DFT results

Mo thermal ALD on Mo(110) with Mo(CH₂CHCH₂)₄ as the precursor and (CH₃)₃CNH₂ as the co-reactant, doses: 10 Pa for 2 s then 100 Pa for 10 s, with 5 s purges by a mean-field microkinetic model on optB88-vdW//rev-vdW-DF2 (worse than guessing on published processes) (remark: this model missed its lab check; the precursor already loosens a ligand as it lands; the model has no sink for the precursor's carbon, so any that stays limits growth; no growth of Mo, with solid C favoured; that may be false, as this functional puts deposition too far uphill; not yet steady) -> net Mo growth per cycle (100 °C) 0.00 atoms/nm²
Mo₃Si film grown by thermal ALD from sequential MoI₄ and SiH₄ exposures, in that order, on Si-terminated Mo₃Si(110), doses: 10 Pa for 2 s then 100 Pa for 10 s, with 5 s purges by a mean-field microkinetic model on rev-vdW-DF2 (worse than guessing on published processes) (remark: this model missed its lab check; growth from the precursor alone may be false; some by-products' volatility is assumed; by-products leave only because the model's crowding weakens their binding; self-limited growth, off the film's composition) -> net Mo growth per cycle (100 °C) 7.0 atoms/nm², net Si growth per cycle (100 °C) 14 atoms/nm²
three-step thermal ALD of MoSi₂ with Mo(PF₃)₆, SiH₄ and H₂ pulses, in that order, on Si-terminated tetragonal MoSi₂(112), doses: 10 Pa for 2 s then 100 Pa for 10 s then 100 Pa for 10 s, with 5 s purges by a mean-field microkinetic model on RPBE//rev-vdW-DF2 (worse than guessing on published processes) (remark: this model missed its lab check; saturation is unsure, as dense layers rebuild the surface; no growth of MoSi2; that may be false, as this functional puts deposition too far uphill) -> net Mo growth per cycle (400 °C) 0.00 atoms/nm², net Si growth per cycle (400 °C) 0.00 atoms/nm²